potassium copper gold chloride K2CuAuCl6 (I4/mmm) | HSE06 | ΔH_f -1.11 eV atom⁻¹
orthorhombic antiperovskite Ca3SiO (Pnma), +1% (010) biaxial strain, out-of-plane dimension fixed | r²SCAN | total energy per atom referenced to zero strain 1.849 meV atom⁻¹ | ⟨σ_∥⟩ (tension positive) 1.557 GPa
HfAl2F8 (C2/m), -1% biaxial strain in the (010) plane | r²SCAN | hole effective mass (harmonic mean over directions) 2.243 m_0 | total energy per atom referenced to zero strain 2.096 meV atom⁻¹ | ⟨σ_∥⟩ (tension positive) -1.971 GPa
Rh3Au (Cmmm) | PBEsol+DMFT | largest persistent d-electron local moment in the paramagnet 0.223 μB | largest instantaneous d-shell magnetic moment 1.323 μB | QP mass enhancement 1.281